optB88-vdW predicts that a Mn_Zn center in Cu₂ZnGeTe₄ [I4̄] (1 in 4) (remark: doubtful: it includes the strain energy of another functional's geometry) has a substitution energy E_sub of 0.71 eV. HSE predicts that Ba₂LaRuO₆ [Fm3̄m] (remark: not the ground state) has a magnetic moment of 0.30 μ_B/atom. r²SCAN gives N substituting for O (site 4 of 5) in BaSrTa2O7 [Immm] (1 in 28) a substitution energy E_sub of 5.10 eV. PBE0 predicts that Al₄GaN₃As₂ [P1] (remark: doubtful: it includes the strain energy of another functional's geometry) has a ΔH_mix relative to Ga₅N₃As₂ (C2) and Al₅N₃As₂ (C2) of 16.44 meV per atom. r²SCAN gives a neutral V_Zr center in Zr₂Fe₃Ge [P6₃/mmc] (36-atom cell) an average outward movement of the atoms coordinating the defect site of -0.039 Å and a displacement d_max of the most displaced host atom of 0.330 Å. r²SCAN predicts that Zr₂ZnIn(110) [P4/mmm] (4.3 Å film) has an electron work function of 3.67 eV. HSE gives a neutral As_Pd center (14-fold site) in Pd₃As [P1] (32-atom cell, Pd-rich) (remark: doubtful: it includes the strain energy of another functional's geometry) an E_form of 3.66 eV. r²SCAN gives V₂Ru₂Ga(110) [Cmcm] (11.9 Å film) a computed bandgap of 0.00 eV. r²SCAN predicts that a neutral V_Zr center (site 2 of 2) in Zr₂TiSiO₈ [Cmm2] (48-atom cell) (remark: doubtful: two programs disagree under PBEsol) has a net spin magnetic moment per cell of 2 μ_B. HSE gives Se substituting for Te in SnTe [Pnma] (6.25% Se) a computed largest gap near E_F of 0.726 eV and a computed energy gap between occupied and unoccupied states of 0.726 eV. Experiment gives undoped SnTe (Fm-3m) a band gap of 0.18 eV. r²SCAN predicts that a neutral V_N center (next to 3 Hf and 3 Y) in Y₂HfN₃ [P3̄m1] (24-atom cell, from the pure elements) (remark: doubtful) has an E_form of 4.51 eV. r²SCAN predicts that Nb substituting for V (next to 6 Al and 6 V) in V5Al4 [I4/mmm] (1 in 15) has a D(E) averaged from about 0.4 eV below to about 0.4 eV above E_F of 0.608 states/eV per atom. GGA-PBEsol gives W2Mo2Co [Cm] (remark: without LO-TO splitting) a top zone-centre optical mode of 245 cm^-1. rev-vdW-DF2 predicts that WRh₈(100) [I4/mmm] (8.1 Å film) (remark: doubtful: it includes the strain energy of another functional's geometry) has a surface energy of 2.87 J/m². HSE predicts that ordered In₀.₁₂₅Ga₀.₆₂₅Al₀.₂₅As [C2] has a computed bandgap of 1.42 eV. r²SCAN gives C substituting for S in rock-salt CdS [Fm-3m] (1 in 16) a computed energy gap between occupied and unoccupied states of 0.000 eV. SCAN+rVV10 predicts that Sb substituting for Te in Mg2TeCl2 [R-3m] (1 in 7) (remark: doubtful: the moment doesn't fit the electron count, so bands are partly filled on this k-mesh) has a net spin magnetic moment per cell of 0.777 μ_B and a largest local spin magnetic moment μ_spin of 0.137 μ_B. r²SCAN predicts that a Mn_Mg center in MgY₃Zn₄ [R3̄m] (1 in 4) has a D(E) averaged from about 0.4 eV below to about 0.4 eV above E_F of 0.578 states/eV per atom, a spin polarization near E_F of -0.98 %, a net spin magnetic moment per cell of 4.353 μ_B and a largest local spin magnetic moment μ_spin of 4.471 μ_B. GGA-PBEsol gives a Si_Al center (site 2 of 3) in Ga₂Al₃N₂P₃ [P1] (1 in 9) (remark: doubtful) a substitution energy E_sub of 0.94 eV. r²SCAN gives a neutral Hᵢ center in padmaite (PdBiSe) (24-atom cell) a D(E) averaged from about 0.4 eV below to about 0.4 eV above E_F of 0.371 states/eV per atom. r2SCAN+rVV10 gives Br substituting for Se (6-fold site) in Bi3Se4 [R-3m] (1 in 16) a D(E) averaged from about 0.4 eV below to about 0.4 eV above E_F of 0.401 states/eV per atom. r²SCAN predicts that MgIrZn₂(100) [I4/mmm] (7.6 Å film) has a ⟨d_NN⟩ of 2.615 Å, a slab thickness between the outermost nuclei of 6.006 Å and a minimum interatomic distance of 2.590 Å. r²SCAN gives Li₂CrO₂F [P3̄m1] (remark: not the ground state) a largest local spin magnetic moment μ_spin of 2.581 μ_B. vdW-DF2 predicts that a neutral Pt_P center in BaPtP₂ [P2/m] (32-atom cell) has a D(E) averaged from about 0.4 eV below to about 0.4 eV above E_F of 0.206 states/eV per atom.